Computed values

Calculations on Pd on Si's site in diamond cubic Si [Fd-3m] (charge +1, spin 1/2, about C3v symmetry, nucleus: Si with 3 Si at 2.34 Å and 1 Pd at 2.40 Å, with the most spin) with r2SCAN on HSE06 geometries (remark: the isotropic part lacks core polarization) yield an isotropic part of the ²⁹Si hyperfine tensor of -98.8 MHz and an anisotropic HF interaction constant b for ²⁹Si (defined by A∥ = a + 2b) of -34.1 MHz.